Q: What does DFT (LDA) give for Ca3Na2Te4 (space group P-43m, #215)?
A: The formation energy per atom is -1.17 eV per atom.